Simulation summary

According to r²SCAN+SOC, a (110)-oriented Y2RhPd surface (Fm-3m, no. 225) (4.8-Å-thick slab) (remark: doubtful: it includes the strain energy of another functional's geometry) has a surface formation energy of 1.10 J/m2.
At the LDA level, a (110)-oriented MnGa2O4 surface (C2/m, no. 12) (8.6-Å-thick slab) (remark: not the ground state; doubtful: it includes the strain energy of another functional's geometry) shows a surface formation energy of 1.12 J/m2.
According to r2SCAN, a neutral vacant O site (Va_O) in La2Y4Sn3O2 (I4/mmm, no. 139) (33-atom host supercell) (remark: doubtful: the average over energy may be far from the value at the Fermi level itself, and can even change the other way) has an average DOS within approximately ±0.4 eV of the Fermi level of 0.593 states/eV per atom.
According to r2SCAN, Ge at the Si position (Ge_Si) (next to 5 Si, 4 V and 1 W) in TaV2W2Si10 (I4/mmm, no. 139) (5% Ge substitution) has a lattice parameter a of 3.193 angstrom, a c of 39.39 angstrom, an average distance from the impurity site to the 10 nearest atoms of 2.609 angstrom and a relative change in volume per atom of 0.663 %.
At the MS2 level, Zn substituting for In in InAlBi2 (I-42d) (1 in 8) (remark: doubtful: it includes the strain energy of another functional's geometry) shows a substitutional energy of 0.44 eV.
At the PET-MAD-S 1.6 (machine-learned potential) level, Sc5Ag4Al (P4/mmm, no. 123) shows a lowest zone-centre optic mode frequency (negative when imaginary) of 56.06 cm^-1.
At the PBEsol level, PdZn3 (Pm-3m, no. 221) shows an average DOS within approximately ±0.2 eV of the Fermi level of 0.285 states/eV per atom and a mean Fermi velocity ⟨vF⟩ of 11.75 10⁵ m/s.
According to PBEsol, Mg2YPd4Al (R-3m, no. 166) has an atomic volume of 16.6 Å³/atom.